DFT results

Q: What does DFT (PBE) give for Cs2SnBr3I3 (space group Fmm2) (+1.5% biaxial strain in the (001) plane)?
A: The E_strain is 0.537 meV per atom and the mean in-plane stress σ_∥ (positive = tensile) is 0.140 GPa.

Q: What does GFN1-xTB (tight binding) give for SnSi5 (space group Imm2) ((001) biaxial strain, ε = -3%)?
A: The E_strain is 16.28 meV per atom and the mean in-plane stress σ_∥ (positive = tensile) is -3.750 GPa.

Task: estimate the PBE+D3(BJ) result for Ti3MoS7Se (space group P3m1) (+3.6% uniaxial deformation along [11-20]).
Answer: E_strain 9.359 meV per atom and σ (uniaxial, tension positive) 4.563 GPa

Q: What does MACE-MPA-0 (machine-learned potential) give for L10 PtPd ((001) biaxial strain, ε = -1%)?
A: The E_strain is 2.038 meV per atom and the mean in-plane stress σ_∥ (positive = tensile) is -2.182 GPa.

Q: What does DFT (PBEsol) give for Pb2ZrNbO6 (space group P4/mmm) ([110] axis strained by +3%, remaining dimensions unchanged) (remark: doubtful)?
A: The E_strain is 9.123 meV per atom.

Task: estimate the DFT (PBE) result for TlInBi2F8 (space group Cm) (-0.5% uniaxial deformation along [100]).
Answer: E_strain 0.142 meV per atom and σ (uniaxial, tension positive) -0.185 GPa

Task: estimate the PET-OMat-S (machine-learned potential) result for Fe6PtNi (space group P4/mmm) (+2% equibiaxial strain in (001), other strain components zero) (remark: doubtful: it relaxed to a cell whose proportions differ from the given one's by over 8%).
Answer: E_strain 8.568 meV per atom and mean in-plane stress σ_∥ (positive = tensile) 5.527 GPa

Task: estimate the rigid-ion Morse (force field) result for Sn2GeSiO8 (space group P2/m) (-3% equibiaxial strain in (001), other strain components zero).
Answer: E_strain 36.59 meV per atom and mean in-plane stress σ_∥ (positive = tensile) -20.17 GPa

Task: estimate the MACE-MPA-0 (machine-learned potential) result for a 2D sheet of Sb6STe8 (ε_biax = +1.6% in plane).
Answer: E_strain 3.163 meV per atom and mean normal membrane stress (tension positive) 0.956 N/m

Q: What does PBE+D3(BJ) give for 2H-WSe2 (space group P63/mmc) (+1% biaxial strain in the (0001) plane)?
A: The E_strain is 2.639 meV per atom and the mean in-plane stress σ_∥ (positive = tensile) is 2.260 GPa.

Task: estimate the PET-OMAD-S (machine-learned potential) result for FePdAs2Se2 (space group P21) ([100]–[010] shear strain: +3%).
Answer: E_strain 3.184 meV per atom and tangential stress 2.004 GPa

Task: estimate the SevenNet-0 (machine-learned potential) result for MnAs2O6 (space group P-31m) (-0.8% uniaxial strain along [11-20]).
Answer: E_strain 0.464 meV per atom and σ (uniaxial, tension positive) -1.720 GPa